Simulation summary

At the GFN1-xTB (tight binding) level, Al4P3As (Cm) shows a compression modulus of 70 GPa.
According to LDA, AlP2N3 (P3m1) has an electronic density of states near the Fermi level (within about 0.4 eV) of 0.132 states/eV per atom.
At the PBEsol level, Mn2AlSb (P21) (on the lattice of Mn2AlAs) shows an electronic density of states near the Fermi level (within about 0.2 eV) of 0.818 states/eV per atom, a near-E_F spin polarization of -6.44 % and a maximum atom-resolved spin moment of 1.860 μB.
At the PBE level, monoclinic Ga6N5P (Cm, monoclinic) ([010] axis strained uniaxially by +4.5%) (remark: doubtful: so small a gap may close between the k-points) shows a computed energy gap of 0.03 eV.
According to PBE, orthorhombic MnFe2Pt4Ni5 (Pmmm, orthorhombic) has a magnetic moment of 1.18 μB per atom.
According to PBEsol, monoclinic HfGe2N4 (Pm, monoclinic) has a computed energy gap of 1.26 eV.
According to PBEsol, monoclinic Ni3Ag3Sn2 (Pm, monoclinic) has an avg. NN distance at the Ni site (12 neighbors) of 2.776 Å.
According to HSE06, orthorhombic ordered Hf0.5Ti0.5TaO4 (C222, orthorhombic) has a computed energy gap of 0.00 eV.
According to GLLB-SC, tetragonal TlAlH4 (I4/mcm, tetragonal) (ε_biax = +4.5% in the (001) plane) has a hole effective mass (harmonic mean over directions) of 0.501 m0.
At the LDA level, trigonal Ti3VAl2C2 (P3m1, trigonal) (ε_biax = +1% in the (0001) plane) shows an electronic density of states near the Fermi level (within about 0.2 eV) of 0.451 states/eV per atom.
According to PBE, tetragonal ordered Sc0.5Ga0.5N (P4/mmm, tetragonal) (uniaxial [110] strain of +1.6%, laterally clamped) has a mean nearest-neighbour (NN) spacing of 2.203 Å, a shortest Sc–neighbor distance in the first coordination shell of 2.203 Å and a maximum first-shell bond length around scandium of 2.238 Å.
According to PBE, tetragonal BiMnO2S (P4mm, tetragonal) (in the unit cell of BiCoO2S) has a magnetic moment of 0.80 μB per atom.